[DFT-LDA] MgCdZnS₃ in No. 160: hole effective mass m_h* harmonically averaged over directions = 0.453 mₑ
[r2SCAN meta-GGA] CsRbHfBr4I2 in Cm (remark: doubtful): hole effective mass m_h* harmonically averaged over directions = 1.242 mₑ
[HLE17] MgCdZn3Te5 in Imm2: hole effective mass m_h* harmonically averaged over directions = 0.347 mₑ
[rev-vdW-DF2] HfSn3S3Se5 in P3m1: hole effective mass m_h* harmonically averaged over directions = 0.569 mₑ
[r2SCAN meta-GGA] CsMgZn₃As₃ in No. 25: hole effective mass m_h* harmonically averaged over directions = 0.331 mₑ
[WC] LiZrPtIn in No. 216: hole effective mass m_h* harmonically averaged over directions = 0.739 mₑ
[LAK] GaAl2BAs4 in Amm2: hole effective mass m_h* harmonically averaged over directions = 0.229 mₑ
[DFT (PBEsol)] CsNaMg₂SbAs in No. 44: hole effective mass m_h* harmonically averaged over directions = 0.538 mₑ, Voigt–Reuss–Hill shear modulus = 9.62 GPa, Hill-averaged Young's modulus = 24.74 GPa, highest Γ-point phonon frequency of the simulation cell = 318.6 cm⁻¹, ΔH_mix relative to CsNaMg₂Sb₂ (P4mm) and CsNaMg₂As₂ (P4mm) = 6.615 meV per atom, isotropic Poisson ratio (VRH) = 0.285
[DFT-LDA] RbZnI₃ in No. 36 (remark: doubtful: it relaxed to a cell whose proportions differ from the given one's by over 8%): hole effective mass m_h* harmonically averaged over directions = 0.765 mₑ, highest Γ-point phonon frequency of the simulation cell = 205.0 cm⁻¹
[DFT (PBEsol)] Sc2BiSbO8 in Immm: hole effective mass m_h* harmonically averaged over directions = 1.589 mₑ, Voigt–Reuss–Hill shear modulus = 81.05 GPa, Hill-averaged Young's modulus = 210.0 GPa, isotropic Poisson ratio (VRH) = 0.295, longitudinal sound velocity v_l (polycrystalline) = 6.737 km s⁻¹
[DFT (PBEsol)] KNaTeBr₄Cl₂ in No. 5 (remark: doubtful): hole effective mass m_h* harmonically averaged over directions = 2.915 mₑ
[r2SCAN meta-GGA] HfSnGe₂O₈ in No. 35: hole effective mass m_h* harmonically averaged over directions = 1.709 mₑ
[HSE06 hybrid DFT] LuInC₃N₆ in No. 146: hole effective mass m_h* harmonically averaged over directions = 1.527 mₑ, Voigt–Reuss–Hill shear modulus = 26.85 GPa, Hill-averaged Young's modulus = 70.27 GPa, highest Γ-point phonon frequency of the simulation cell = 2119 cm⁻¹, ΔH_mix relative to Lu₂C₃N₆ (R32) and In₂C₃N₆ (R32) = 1.394 meV per atom, isotropic Poisson ratio (VRH) = 0.309
[r2SCAN meta-GGA] AlAsO₄ (aluminum arsenate) in No. 141 (remark: doubtful): hole effective mass m_h* harmonically averaged over directions = 1.569 mₑ
[MS0] KCa₄Sb₃ in No. 123: hole effective mass m_h* harmonically averaged over directions = 0.330 mₑ
[BLYP+D3(BJ)] CdIn₂S₂Se₂ in No. 5: hole effective mass m_h* harmonically averaged over directions = 0.261 mₑ
[DFT (PBEsol)] KCdSbBr₃Cl₃ in No. 1 (remark: doubtful): hole effective mass m_h* harmonically averaged over directions = 2.346 mₑ
[rMGGAC] WTeCl₄ in No. 2: hole effective mass m_h* harmonically averaged over directions = 1.735 mₑ
[BLYP+D4] Be2Cd2STe3 in Pmm2: hole effective mass m_h* harmonically averaged over directions = 0.280 mₑ, Voigt–Reuss–Hill shear modulus = 18.85 GPa, Hill-averaged Young's modulus = 50.58 GPa, isotropic Poisson ratio (VRH) = 0.341, longitudinal sound velocity v_l (polycrystalline) = 3.837 km s⁻¹
[r²SCAN+D3(BJ)] Cd₄SbAs₃Br₄ in No. 8 (remark: doubtful: it relaxed to a cell whose proportions differ from the given one's by over 8%): hole effective mass m_h* harmonically averaged over directions = 0.936 mₑ, Voigt–Reuss–Hill shear modulus = 11.31 GPa, Hill-averaged Young's modulus = 26.98 GPa, highest Γ-point phonon frequency of the simulation cell = 264.8 cm⁻¹, isotropic Poisson ratio (VRH) = 0.193, longitudinal sound velocity v_l (polycrystalline) = 2.414 km s⁻¹
[r2SCAN meta-GGA] CsPbBiF₆ in No. 149 (remark: doubtful): hole effective mass m_h* harmonically averaged over directions = 2.696 mₑ
[r2SCAN meta-GGA] Hf₂HgI₂Br₂ in No. 12 (remark: doubtful): hole effective mass m_h* harmonically averaged over directions = 1.041 mₑ
[SG4] Ba3SrGe2S8 in Pm: hole effective mass m_h* harmonically averaged over directions = 0.562 mₑ
[r2SCAN meta-GGA] In₂AlGaB₂N₆ in No. 1: hole effective mass m_h* harmonically averaged over directions = 1.607 mₑ